r²SCAN + SOC predicts that Fe3Al9Si (P63/mmc) has a MAE/V of 0.046 MJ/m³ and a magnetic anisotropy ΔE of 0.017 meV per magnetic atom.